Calculated properties

1. α-cristobalite SiO2(101) surface with 4.9 single silanol groups per nm², band of the bend of OH bonded to Si (mixed with the motion of the slab's own bonds; Si-O stretch of OH bonded to Si; the higher in wavenumber of 2 such; 3 modes per cell) at the reacting site before the step O-H* + HfCl4 → O-HfCl3* + HCl, 1.6 nm² cell: PBEsol (remark: not checked against measurements; rough, from few k-points) in-plane IR intensity per cell (x + y) 220 km/mol
2. Si(111), with one H on each top Si atom, band of the antisymmetric deformation of CH3 bonded to Si (6 modes per cell) at the reacting site after the step Si-H* + SiMe3(NMe2) → Si-SiMe3* + HNMe2, 1.2 nm² cell: r2SCAN+rVV10 (remark: not checked against measurements; this method's intensities are noisy on Si and Ge, and weak ones by twofold or more; the product may have lower forms) I_IR per cell (E ⊥ surface) 3.9 km/mol
3. β-Si3N4(0001) with NH2 and NH coverages of 6.0 and 6.0 nm⁻², band of the wag of NH2 bonded to two Si (mixed with the twist of NH2 bonded to two Si; one mode per cell) at the reacting site after the step N-H* + MoCl5 → N-MoCl4* + HCl, 1.5 nm² cell: rev-vdW-DF2 (remark: not checked against measurements; the product may have lower forms) I_IR per cell (E ⊥ surface) 12 km/mol